Calculated properties

With r²SCAN, we obtain for Rb3K2LiP2 [R-3m] an E_form of -0.40 eV per atom.
Calculations on Rh8Co [I4/mmm] (at 4 GPa) with r²SCAN (remark: doubtful: two programs disagree under PBEsol) yield a net spin moment of 0.34 μB/atom.
With r²SCAN, we obtain for ordered Zr5Mo0.5W0.5 [P-1] an average volume per atom of 21.9 Å³/atom.
With r²SCAN, we obtain for SnCd3SSe3 [I4mm] a computed E_g of 0.00 eV.